DFT results

Compound, Symmetry, Case, Functional, Remark, Result
tetragonal TiMnSb, "P4/nmm, No. 129", strained +3.38% in shear between [001] and [100], r2SCAN meta-GGA, -, average nearest-neighbor distance 2.555 Å; d_min(Sb–first shell) 2.625 Å; distance from Sb to its farthest first-shell neighbor 3.111 Å
monoclinic ZrTa₅B₆, "C2/m, No. 12", "(001) in-plane biaxial strain of +2%, no out-of-plane cell relaxation", r2SCAN meta-GGA, -, average nearest-neighbor distance 2.310 Å; d_min(Ta–first shell) 2.276 Å; distance from Ta to its farthest first-shell neighbor 2.365 Å
orthorhombic PbH₃BrClF, "Pnma, No. 62", lattice fixed to that of SnH₃BrClF, r²SCAN+D3(BJ), -, average nearest-neighbor distance 1.929 Å; average nearest-neighbor distance at the 3-coordinate Pb site 1.737 Å
monoclinic AgSnGe₂Te₄, "P2/m, No. 10", "under uniaxial strain of +1.5% in the [010] direction, other dimensions fixed", r2SCAN meta-GGA, -, average nearest-neighbor distance 2.980 Å; d_min(Te–first shell) 2.944 Å; distance from Te to its farthest first-shell neighbor 3.094 Å
orthorhombic ZrNb₃Si₂, "Fmm2, No. 42", "(010) in-plane biaxial strain of +2%, no out-of-plane cell relaxation", r2SCAN meta-GGA, -, average nearest-neighbor distance 2.684 Å; d_min(Nb–first shell) 2.694 Å; distance from Nb to its farthest first-shell neighbor 3.417 Å
Nb2Sn3S10, C2/m, +4.5% shear strain between [010] and [100], r²SCAN+D3(BJ), -, average nearest-neighbor distance 2.430 Å; d_min(Nb–first shell) 2.306 Å; distance from Nb to its farthest first-shell neighbor 2.674 Å
orthorhombic Ba₃Ag₃Cd₂InGe₆, "F222, No. 22", strained +2.25% in shear between [010] and [100], r2SCAN meta-GGA, -, average nearest-neighbor distance 2.822 Å; d_min(In–first shell) 2.772 Å; distance from In to its farthest first-shell neighbor 2.806 Å
rhombohedral Sc₂FeVO₆, "R3, No. 146", "(0001) in-plane biaxial strain of -2.4%, no out-of-plane cell relaxation", r2SCAN meta-GGA, "doubtful: the run may have ended in a false, metastable or unconverged electronic or spin state", average nearest-neighbor distance 1.952 Å; d_min(O–first shell) 1.925 Å; distance from O to its farthest first-shell neighbor 2.158 Å
orthorhombic Ta₃Rh₅, "Cmmm, No. 65", "(010) in-plane biaxial strain of +2.4%, no out-of-plane cell relaxation", r2SCAN meta-GGA, -, average nearest-neighbor distance 2.718 Å; d_min(Ta–first shell) 2.677 Å; distance from Ta to its farthest first-shell neighbor 3.081 Å
monoclinic K₄NiPdSe₄, "C2/m, No. 12", lattice fixed to that of K₄NiPdTe₄, HSE06 hybrid DFT, -, average nearest-neighbor distance 2.883 Å; average nearest-neighbor distance at the 2-coordinate Se site 2.511 Å
Ti3AlN, Pm-3m, "+3% biaxial strain in the (111) plane, other dimensions held", r2SCAN meta-GGA, -, average nearest-neighbor distance 2.268 Å; d_min(N–first shell) 2.100 Å; distance from N to its farthest first-shell neighbor 2.100 Å
orthorhombic TaCo₆Ti₅, "Cmmm, No. 65", lattice fixed to that of TaCo₆Al₅, r2SCAN meta-GGA, -, average nearest-neighbor distance 2.464 Å; mean first-shell distance ⟨R⟩ for the Ti site 2.576 Å
orthorhombic Cd₂SeTe, "Amm2, No. 38", -, r²SCAN+rVV10, -, average nearest-neighbor distance 2.809 Å; unit-cell parameter a 4.048 Å; lattice parameter b 4.016 Å; mean first-shell distance ⟨R⟩ for the Cd site 2.838 Å
Ge₂S₃Se, -, two-dimensional crystal, HSE06 hybrid DFT, -, average nearest-neighbor distance 2.414 Å; z_max − z_min of the atomic positions 3.122 Å; unit-cell parameter a 3.454 Å; lattice parameter b 11.93 Å; average nearest-neighbor distance at the 6-coordinate Ge site 2.431 Å
orthorhombic TiMnPdCd, "Pmmm, No. 47", "(010) in-plane biaxial strain of +1.5%, no out-of-plane cell relaxation", DFT (PBEsol), doubtful, average nearest-neighbor distance 2.702 Å; d_min(Ti–first shell) 2.702 Å; distance from Ti to its farthest first-shell neighbor 2.944 Å
trigonal Pb₅ZnS₃Te₃, "P3m1, No. 156", lattice fixed to that of Pb₅CdS₃Te₃, r2SCAN meta-GGA, -, average nearest-neighbor distance 2.933 Å; average nearest-neighbor distance at the 6-coordinate Zn site 2.905 Å